Calculated properties

La interstitial at the perfect screw dislocation in cubic elemental silicon (Si) (space group #227) (Burgers vector 1/2⟨110⟩, line along ⟨110⟩, core structure: glide set, reconstructed with a double period, one defect per 15.4 Å of line) was studied in r2SCAN meta-GGA, where its d<sub>NN</sub>(La), bulk, q = +1 equals 2.91 angstrom and its Löwdin charge of La in the bulk, charge state +1 equals 0.60 e.